Relaxed structures from a DFT study of interstitial H at the Ga core of the perfect 60° dislocation in GaAs (F-43m)

They can include metastable forms and reference structures, such as a clean host or a free molecule. Learned potentials proposed many of the starting structures, and made any amorphous part.

The defect in the dipole's cell (As288Ga288H, charge -3), relaxed in r2SCAN:
577
Lattice="18.9511 -19.7375 -0.8986 22.6495 19.7375 0.508 0 0 16.0337" pbc="T T T"
As 24.839 -0.431 -0.214
As 23.015 -3.707 0.005
Ga 18.332 -2.88 -0.003
Ga 25.326 -2.871 0.012
Ga 23.182 -6.169 0.134
As 16.096 -3.755 0.085
As 20.649 -16.857 0.197
Ga 23.025 -16.025 0.198
As 23.191 -13.559 0.227
Ga 25.555 -12.764 0.248
As 25.608 -10.274 0.222
Ga 20.927 -9.451 0.215
As 20.873 -6.991 0.157
As 27.962 -6.915 0.199
Ga 16.263 -6.195 0.22
As 30.355 -3.428 0.174
Ga 16.127 -16.035 0.255
As 16.279 -13.58 0.317
Ga 18.581 -12.74 0.257
As 18.623 -10.284 0.259
Ga 27.955 -9.431 0.267
Ga 30.307 -5.973 0.272
Ga 14.062 -9.487 0.381
As 14.008 -7.064 0.386
Ga 11.642 -3.019 0.413
As 11.136 -0.646 0.387
As 11.779 -10.3 0.51
Ga 32.917 -2.764 0.467
Ga 9.471 -6.37 0.62
As 33.684 -0.378 0.587
As 40.453 -0.435 0.64
Ga 36.03 0.432 0.623
As 7.159 -7.05 0.727
As 9.469 -3.988 0.744
As 36.474 2.87 0.826
Ga 5.166 -2.853 0.877
Ga 1.21 0.445 1.036
Ga 32.101 3.936 1.033
Ga 34.431 7.027 0.961
As 5.707 -0.44 1.068
Ga 8.129 0.335 1.068
As 8.82 2.743 1.133
As 32.12 6.335 1.071
Ga 29.81 10.279 1.169
As 29.889 3.045 1.291
Ga 11.358 3.452 1.283
As 11.316 6.004 1.254
Ga 13.649 6.93 1.342
Ga 27.554 7.087 1.262
As 13.658 9.45 1.279
As 27.515 9.506 1.268
As 16.067 12.757 1.346
Ga 25.326 13.596 1.346
Ga 25.461 3.729 1.45
As 18.406 6.15 1.421
As 25.313 6.181 1.37
Ga 20.711 6.981 1.419
As 20.669 9.443 1.385
Ga 16.002 10.273 1.354
Ga 22.971 10.283 1.361
As 23.025 12.74 1.383
Ga 18.423 13.558 1.394
As 18.634 16.02 1.447
As 25.5 16.046 1.419
As 16.257 2.835 1.481
As 23.216 2.859 1.525
Ga 18.558 3.684 1.51
Ga 21.002 16.868 1.461
As 14.446 -0.541 1.554
Ga 16.675 0.389 1.678
Ga 23.616 0.416 1.741
As 21.358 -0.442 1.752
As 28.286 -0.367 1.806
As 19.515 -3.717 2.022
Ga 21.792 -2.882 1.981
As 26.601 -3.66 2.056
Ga 14.93 -2.926 2.073
Ga 28.947 -2.762 2.11
As 17.208 -16.882 2.245
Ga 19.538 -16.023 2.211
Ga 22.04 -12.735 2.233
As 22.091 -10.27 2.221
Ga 24.423 -9.453 2.217
As 17.417 -7.015 2.223
As 24.387 -6.979 2.154
Ga 19.696 -6.171 2.153
Ga 26.715 -6.133 2.179
Ga 30.369 0.762 2.164
As 19.711 -13.564 2.253
Ga 15.176 -12.736 2.337
As 29.121 -10.313 2.29
Ga 17.479 -9.461 2.269
As 31.478 -6.876 2.309
As 15.196 -10.299 2.369
Ga 12.867 -6.266 2.408
Ga 33.859 -6.121 2.446
As 12.748 -3.854 2.396
Ga 10.634 -9.523 2.537
As 34.039 -3.647 2.489
As 10.611 -7.124 2.596
Ga 36.466 -2.863 2.559
As 37.027 -0.439 2.646
Ga 32.728 0.642 2.569
Ga 39.384 0.417 2.657
Ga 6.072 -6.204 2.756
Ga 8.459 -3.091 2.791
As 6.158 -3.774 2.855
Ga 35.445 3.773 2.856
As 35.538 6.201 2.938
As 2.277 -0.412 3.038
As 33.167 3.039 2.979
As 9.047 -0.726 3.095
Ga 4.65 0.439 3.072
As 5.205 2.864 3.098
Ga 7.651 3.621 3.135
Ga 30.981 7.112 3.095
As 30.961 9.516 3.15
As 7.761 6.112 3.158
Ga 10.141 6.897 3.238
As 12.676 2.707 3.321
Ga 28.761 3.941 3.255
As 28.692 6.345 3.256
Ga 12.488 10.334 3.264
Ga 26.389 10.314 3.291
As 26.422 12.749 3.333
Ga 13.149 0.242 3.439
Ga 14.99 3.639 3.444
As 14.879 6.123 3.368
As 21.883 6.158 3.427
Ga 17.206 6.966 3.411
Ga 24.163 7.006 3.376
As 17.181 9.442 3.367
As 24.111 9.457 3.357
Ga 19.508 10.265 3.389
As 19.572 12.73 3.398
Ga 21.898 13.568 3.397
Ga 24.431 16.895 3.44
As 19.769 2.857 3.537
As 26.608 2.897 3.453
Ga 22.044 3.699 3.514
As 22.1 16.025 3.458
As 17.898 -0.445 3.727
Ga 20.159 0.41 3.721
As 24.796 -0.432 3.785
Ga 27.034 0.456 3.754
As 23.007 -3.711 4.013
Ga 18.333 -2.879 4.006
Ga 25.313 -2.868 4.016
H 30.329 0.597 3.961
Ga 23.177 -6.172 4.142
As 16.097 -3.753 4.093
As 20.648 -16.859 4.208
Ga 23.025 -16.025 4.208
As 23.191 -13.559 4.236
As 25.608 -10.273 4.231
Ga 20.924 -9.454 4.223
As 20.87 -6.994 4.165
As 27.961 -6.912 4.208
Ga 16.265 -6.193 4.228
As 30.342 -3.409 4.183
Ga 16.118 -16.041 4.263
As 16.275 -13.585 4.326
Ga 25.556 -12.763 4.256
Ga 18.576 -12.743 4.265
As 18.62 -10.287 4.267
Ga 27.955 -9.429 4.276
Ga 30.302 -5.958 4.282
Ga 14.066 -9.482 4.389
As 14.01 -7.06 4.394
Ga 11.643 -3.018 4.421
As 11.137 -0.645 4.395
As 11.783 -10.29 4.517
Ga 32.905 -2.719 4.48
Ga 9.472 -6.369 4.628
As 33.567 -0.315 4.639
As 7.16 -7.048 4.736
As 40.444 -0.436 4.661
Ga 35.942 0.424 4.652
As 9.47 -3.987 4.752
As 36.465 2.857 4.831
Ga 5.167 -2.854 4.886
Ga 32.118 3.957 5.022
Ga 34.438 7.04 4.963
As 5.709 -0.44 5.077
Ga 8.131 0.335 5.077
Ga 1.204 0.443 5.051
As 8.821 2.743 5.142
As 32.13 6.353 5.066
Ga 29.811 10.281 5.178
As 29.845 3.241 5.275
Ga 11.36 3.452 5.291
As 11.318 6.004 5.262
Ga 13.651 6.931 5.349
Ga 27.55 7.096 5.281
As 13.659 9.451 5.287
As 27.514 9.514 5.285
Ga 25.449 3.737 5.435
As 18.407 6.15 5.429
As 25.309 6.188 5.378
Ga 20.712 6.981 5.426
As 20.67 9.443 5.393
Ga 16.003 10.275 5.363
Ga 22.972 10.282 5.37
As 23.027 12.739 5.392
As 16.066 12.76 5.359
Ga 18.423 13.561 5.405
Ga 25.327 13.594 5.355
As 25.502 16.044 5.428
As 16.257 2.835 5.489
As 23.21 2.861 5.535
Ga 18.558 3.684 5.518
As 18.628 16.023 5.462
Ga 20.997 16.867 5.474
As 14.446 -0.541 5.562
Ga 30.241 0.883 5.606
Ga 16.676 0.389 5.686
As 21.355 -0.441 5.767
As 28.202 -0.337 5.831
Ga 23.613 0.417 5.757
As 19.514 -3.718 6.031
Ga 21.79 -2.881 5.99
As 26.597 -3.651 6.059
Ga 14.93 -2.926 6.081
Ga 28.932 -2.723 6.113
Ga 19.533 -16.025 6.22
Ga 22.038 -12.735 6.241
As 22.09 -10.269 6.229
Ga 24.422 -9.451 6.226
As 17.416 -7.016 6.232
As 24.386 -6.977 6.162
Ga 19.695 -6.172 6.162
Ga 26.713 -6.126 6.186
As 17.2 -16.884 6.254
As 19.708 -13.565 6.261
Ga 15.17 -12.739 6.344
As 29.12 -10.313 6.299
Ga 17.477 -9.463 6.277
As 31.475 -6.875 6.313
As 15.194 -10.302 6.377
Ga 12.868 -6.265 6.417
As 12.748 -3.853 6.404
Ga 10.636 -9.522 6.545
Ga 33.854 -6.11 6.455
As 34.018 -3.632 6.5
As 10.612 -7.124 6.605
Ga 36.447 -2.861 6.571
Ga 32.443 0.696 6.622
As 36.984 -0.433 6.662
Ga 39.355 0.417 6.671
Ga 6.073 -6.205 6.766
Ga 8.461 -3.091 6.8
Ga 35.434 3.766 6.85
As 6.159 -3.774 6.864
As 35.53 6.196 6.942
As 2.278 -0.414 7.048
As 33.151 3.038 6.975
As 9.05 -0.726 7.103
Ga 4.652 0.438 7.08
As 5.205 2.864 7.107
Ga 7.652 3.621 7.144
Ga 30.988 7.11 7.099
As 7.762 6.112 7.166
Ga 10.142 6.897 7.245
As 30.963 9.515 7.157
As 12.678 2.707 7.33
Ga 28.73 3.962 7.275
As 28.693 6.362 7.286
Ga 12.488 10.335 7.27
Ga 26.388 10.318 7.306
As 26.423 12.751 7.344
Ga 13.151 0.241 7.448
As 14.88 6.123 7.376
As 21.882 6.159 7.437
Ga 17.207 6.966 7.42
Ga 24.16 7.007 7.386
As 17.182 9.442 7.376
As 24.111 9.458 7.368
Ga 19.509 10.264 7.397
As 19.573 12.729 7.406
Ga 21.899 13.566 7.406
Ga 24.432 16.893 7.449
As 19.768 2.856 7.547
As 26.58 2.934 7.464
Ga 14.992 3.639 7.453
Ga 22.042 3.702 7.523
As 22.101 16.023 7.466
As 17.896 -0.446 7.737
Ga 20.156 0.41 7.733
As 24.806 -0.421 7.809
Ga 27.024 0.519 7.765
As 23.01 -3.705 8.022
Ga 18.333 -2.879 8.015
Ga 25.317 -2.86 8.023
As 16.096 -3.754 8.102
As 20.644 -16.859 8.215
Ga 23.023 -16.026 8.215
As 23.189 -13.559 8.244
As 25.606 -10.274 8.239
Ga 20.925 -9.452 8.231
As 20.871 -6.992 8.174
As 27.957 -6.915 8.213
Ga 16.264 -6.194 8.237
Ga 23.179 -6.167 8.151
As 30.328 -3.422 8.18
Ga 16.111 -16.04 8.268
As 16.271 -13.584 8.333
Ga 25.554 -12.764 8.265
Ga 18.574 -12.742 8.273
As 18.62 -10.286 8.276
Ga 27.953 -9.431 8.284
Ga 30.297 -5.967 8.287
Ga 14.064 -9.485 8.397
As 14.009 -7.062 8.402
Ga 11.644 -3.018 8.431
As 11.139 -0.645 8.403
As 11.782 -10.294 8.525
Ga 32.862 -2.721 8.494
Ga 9.473 -6.369 8.637
As 33.45 -0.289 8.632
As 7.161 -7.049 8.745
As 40.436 -0.436 8.664
Ga 35.873 0.443 8.653
As 9.47 -3.987 8.761
As 36.452 2.865 8.835
Ga 5.169 -2.855 8.894
Ga 32.136 3.953 9.01
Ga 34.438 7.034 8.969
As 5.714 -0.441 9.084
Ga 8.134 0.335 9.084
Ga 1.2 0.443 9.055
As 32.127 6.348 9.076
As 8.822 2.743 9.15
As 29.889 3.139 9.224
Ga 29.813 10.28 9.187
Ga 11.361 3.452 9.298
As 11.318 6.005 9.27
Ga 27.548 7.105 9.303
As 13.658 9.451 9.294
As 27.514 9.52 9.302
As 18.407 6.149 9.438
As 25.306 6.197 9.393
Ga 13.651 6.931 9.356
Ga 20.711 6.98 9.437
As 20.67 9.442 9.402
Ga 16.001 10.277 9.369
Ga 22.973 10.281 9.38
As 23.028 12.737 9.401
As 16.064 12.763 9.364
Ga 18.422 13.561 9.412
Ga 25.329 13.593 9.366
As 25.504 16.043 9.437
As 16.257 2.835 9.499
As 23.205 2.863 9.548
Ga 18.559 3.683 9.528
Ga 25.438 3.75 9.459
As 18.625 16.023 9.466
Ga 20.994 16.865 9.479
As 14.446 -0.542 9.572
Ga 16.676 0.388 9.697
As 21.354 -0.44 9.779
As 28.26 -0.35 9.8
Ga 23.609 0.421 9.769
As 19.516 -3.717 10.04
Ga 21.792 -2.88 10
As 26.602 -3.65 10.066
Ga 14.93 -2.927 10.091
Ga 28.95 -2.758 10.131
Ga 30.26 0.903 10.058
Ga 19.53 -16.024 10.226
Ga 22.037 -12.735 10.249
As 22.091 -10.269 10.237
Ga 24.422 -9.45 10.234
As 17.417 -7.015 10.24
As 24.388 -6.975 10.17
Ga 19.696 -6.171 10.171
Ga 26.717 -6.128 10.194
As 17.195 -16.883 10.259
As 19.706 -13.565 10.269
As 29.12 -10.313 10.306
Ga 17.479 -9.461 10.286
As 31.476 -6.878 10.319
Ga 15.174 -12.735 10.353
As 15.195 -10.299 10.386
Ga 12.868 -6.267 10.425
As 12.748 -3.855 10.413
Ga 33.853 -6.109 10.46
As 34.019 -3.629 10.497
Ga 10.636 -9.526 10.554
As 10.612 -7.127 10.613
Ga 36.447 -2.858 10.574
As 36.962 -0.425 10.647
Ga 39.344 0.419 10.667
Ga 32.571 0.714 10.73
Ga 6.073 -6.206 10.775
Ga 8.46 -3.092 10.809
As 6.159 -3.775 10.873
Ga 35.453 3.778 10.865
As 2.284 -0.414 11.047
As 33.164 3.074 10.99
As 35.534 6.205 10.953
As 9.048 -0.727 11.112
Ga 4.655 0.439 11.085
As 5.206 2.865 11.113
Ga 30.994 7.106 11.11
Ga 7.652 3.621 11.151
As 7.761 6.112 11.174
As 30.963 9.511 11.167
As 12.676 2.707 11.339
Ga 28.768 3.91 11.253
As 28.711 6.32 11.279
Ga 10.141 6.897 11.254
Ga 12.488 10.333 11.278
Ga 26.389 10.315 11.323
As 14.878 6.123 11.384
As 21.881 6.159 11.449
Ga 17.205 6.965 11.427
Ga 24.159 7.009 11.402
As 17.181 9.441 11.381
As 24.11 9.459 11.38
Ga 19.507 10.263 11.405
As 19.573 12.727 11.412
As 26.423 12.75 11.358
Ga 21.899 13.565 11.413
Ga 13.148 0.24 11.456
As 26.599 2.92 11.463
Ga 14.99 3.638 11.461
Ga 22.042 3.702 11.538
As 22.102 16.022 11.47
Ga 24.433 16.894 11.454
As 19.768 2.856 11.559
As 17.897 -0.446 11.748
Ga 20.158 0.41 11.745
As 24.825 -0.428 11.807
Ga 27.052 0.503 11.765
As 23.014 -3.706 12.03
Ga 18.334 -2.879 12.024
Ga 25.324 -2.868 12.034
As 16.097 -3.754 12.111
As 20.647 -16.858 12.22
Ga 23.024 -16.025 12.222
As 25.606 -10.274 12.247
Ga 20.926 -9.451 12.24
As 20.873 -6.991 12.182
As 27.959 -6.917 12.222
Ga 16.264 -6.195 12.245
Ga 23.182 -6.168 12.16
As 30.342 -3.432 12.195
Ga 16.119 -16.037 12.28
As 16.274 -13.581 12.343
As 23.19 -13.559 12.251
Ga 25.554 -12.764 12.273
Ga 18.577 -12.741 12.282
As 18.621 -10.285 12.284
Ga 27.953 -9.433 12.292
Ga 30.302 -5.977 12.298
Ga 14.064 -9.485 12.406
As 14.009 -7.062 12.411
Ga 11.643 -3.02 12.439
As 11.137 -0.647 12.413
As 11.781 -10.295 12.535
Ga 32.88 -2.74 12.505
Ga 9.472 -6.372 12.646
As 40.452 -0.437 12.65
As 33.528 -0.318 12.692
Ga 35.93 0.442 12.678
As 7.16 -7.054 12.754
As 9.469 -3.989 12.77
Ga 5.168 -2.853 12.902
As 36.461 2.87 12.851
Ga 32.135 3.951 13.039
Ga 34.438 7.034 12.983
As 5.71 -0.44 13.093
Ga 8.131 0.335 13.093
Ga 1.21 0.445 13.052
As 32.127 6.346 13.092
As 8.821 2.743 13.159
As 29.897 3.11 13.244
Ga 29.812 10.274 13.196
Ga 11.358 3.452 13.307
As 11.317 6.004 13.279
Ga 27.566 7.065 13.308
As 13.657 9.449 13.302
As 27.521 9.491 13.306
As 18.404 6.15 13.446
As 25.314 6.185 13.4
Ga 13.65 6.93 13.365
Ga 20.709 6.982 13.446
As 20.667 9.443 13.411
Ga 16.002 10.273 13.375
Ga 22.969 10.283 13.39
As 23.025 12.74 13.41
As 16.067 12.757 13.365
Ga 18.424 13.559 13.416
Ga 25.325 13.599 13.373
As 25.501 16.047 13.445
As 16.255 2.835 13.508
Ga 18.556 3.684 13.537
Ga 25.461 3.737 13.471
As 18.631 16.021 13.464
Ga 21 16.866 13.483
As 14.443 -0.542 13.58
As 23.22 2.859 13.555
Ga 16.672 0.388 13.704
As 21.369 -0.439 13.785
As 28.282 -0.356 13.814
Ga 23.631 0.417 13.777
As 19.518 -3.716 14.048
Ga 21.796 -2.881 14.008
As 26.608 -3.652 14.078
Ga 14.929 -2.927 14.098
Ga 28.96 -2.766 14.145
Ga 30.301 0.873 14.089
Ga 19.539 -16.021 14.234
As 22.093 -10.268 14.245
Ga 24.424 -9.45 14.243
As 17.418 -7.014 14.249
As 24.39 -6.975 14.179
Ga 19.697 -6.17 14.179
Ga 26.719 -6.129 14.204
As 17.209 -16.879 14.267
As 19.711 -13.562 14.277
Ga 22.041 -12.733 14.257
As 29.12 -10.315 14.315
Ga 17.48 -9.461 14.295
As 31.48 -6.884 14.329
Ga 15.175 -12.735 14.364
As 15.196 -10.298 14.395
Ga 12.867 -6.268 14.434
As 12.747 -3.856 14.422
Ga 33.86 -6.128 14.465
As 34.042 -3.655 14.496
Ga 10.634 -9.528 14.564
As 10.611 -7.128 14.622
Ga 36.469 -2.866 14.58
As 37.047 -0.442 14.639
Ga 39.399 0.42 14.665
Ga 6.071 -6.205 14.781
Ga 8.459 -3.092 14.817
Ga 32.621 0.707 14.757
As 6.157 -3.774 14.881
Ga 35.453 3.779 14.882
As 33.164 3.076 15.018
As 35.535 6.205 14.966
As 9.047 -0.726 15.121
As 2.277 -0.41 15.057
Ga 4.65 0.439 15.094
As 5.204 2.864 15.122
Ga 30.991 7.102 15.126
Ga 7.65 3.621 15.16
As 7.761 6.112 15.182
As 30.961 9.507 15.177
As 12.675 2.707 15.347
Ga 28.795 3.866 15.313
As 28.72 6.288 15.294
Ga 10.14 6.896 15.263
Ga 12.488 10.329 15.289
Ga 26.388 10.315 15.316
As 14.877 6.124 15.394
Ga 17.204 6.966 15.436
Ga 24.161 7.003 15.407
As 17.179 9.442 15.391
As 24.111 9.456 15.385
Ga 19.506 10.265 15.414
As 19.571 12.73 15.42
As 26.421 12.75 15.358
Ga 21.897 13.569 15.422
Ga 13.147 0.241 15.465
As 26.609 2.904 15.481
Ga 14.988 3.639 15.47
Ga 22.046 3.7 15.542
As 21.882 6.158 15.453
As 22.1 16.026 15.479
Ga 24.431 16.897 15.464
As 19.77 2.857 15.563
Ga 20.157 0.409 15.746
As 17.896 -0.446 15.752
Ga 27.076 0.486 15.79
